DFT results

SrGa2O4 (P21, no. 4) by derived from HSE06, and from the study of self-trapping (r2SCAN, with the carrier's self-interaction removed), with any spin-orbit correction => theoretical energy gap, corrected for any spin-orbit coupling, minus the depth of the self-trapped hole (STH) state measured from the VBM 2.47 eV
BaAl4O7 (Pnma) by derived from HSE06, and from the study of self-trapping (r2SCAN, with the carrier's self-interaction removed), with any spin-orbit correction => theoretical energy gap, corrected for any spin-orbit coupling, minus the depth of the self-trapped hole (STH) state measured from the VBM 3.32 eV
Ba2TiO3(O2) (P212121, no. 19) by derived from HSE06, and from the study of self-trapping (r2SCAN, with the carrier's self-interaction removed), with any spin-orbit correction => theoretical energy gap, corrected for any spin-orbit coupling, minus the depth of the self-trapped hole (STH) state measured from the VBM 3.30 eV
K3LiMg4Te4Cl4 (P-43m, no. 215) by derived from HSE06, and from the study of self-trapping (r2SCAN+rVV10, with the carrier's self-interaction removed), with any spin-orbit correction => theoretical energy gap, corrected for any spin-orbit coupling, minus the depth of the self-trapped hole (STH) state measured from the VBM 2.08 eV
Na2Ge2O5 (P21/c, no. 14) by derived from HSE06, and from the study of self-trapping (r2SCAN, with the carrier's self-interaction removed), with any spin-orbit correction => theoretical energy gap, corrected for any spin-orbit coupling, minus the depth of the self-trapped hole (STH) state measured from the VBM 2.63 eV
KNa10Al11O22 (Cm, no. 8) by derived from HSE06, and from the study of self-trapping (r2SCAN, with the carrier's self-interaction removed), with any spin-orbit correction => theoretical energy gap, corrected for any spin-orbit coupling, minus the depth of the self-trapped hole (STH) state measured from the VBM 2.60 eV
S3O7 (P1, no. 1) by derived from HSE06, and from the study of self-trapping (r2SCAN+rVV10, with the carrier's self-interaction removed), with any spin-orbit correction => theoretical energy gap, corrected for any spin-orbit coupling, minus the depth of the self-trapped hole (STH) state measured from the VBM 2.34 eV
Mg3Cd(O2)F6 (R-3, no. 148) by derived from HSE06, and from the study of self-trapping (r2SCAN+rVV10, with the carrier's self-interaction removed), with any spin-orbit correction => theoretical energy gap, corrected for any spin-orbit coupling, minus the depth of the self-trapped hole (STH) state measured from the VBM 0.71 eV
Mg3Zn16AlO(OH)20F19 (P1, no. 1) by derived from HSE06, and from the study of self-trapping (r2SCAN, with the carrier's self-interaction removed), with any spin-orbit correction => theoretical energy gap, corrected for any spin-orbit coupling, minus the depth of the self-trapped hole (STH) state measured from the VBM 1.80 eV
RbCuSc2Zr2F16 (P-1, no. 2) by derived from HSE06, and from the study of self-trapping (r2SCAN, with the carrier's self-interaction removed), with any spin-orbit correction => theoretical energy gap, corrected for any spin-orbit coupling, minus the depth of the self-trapped hole (STH) state measured from the VBM 1.63 eV
Ba9(AsO5)(AsO4)5 (P1, no. 1) by derived from HSE06, and from the study of self-trapping (r2SCAN+rVV10, with the carrier's self-interaction removed), with any spin-orbit correction => theoretical energy gap, corrected for any spin-orbit coupling, minus the depth of the self-trapped hole (STH) state measured from the VBM 2.66 eV
K2CN2 (C2/m, no. 12) by derived from HSE06, and from the study of self-trapping (r2SCAN+rVV10, with the carrier's self-interaction removed), with any spin-orbit correction => theoretical energy gap, corrected for any spin-orbit coupling, minus the depth of the self-trapped hole (STH) state measured from the VBM 3.53 eV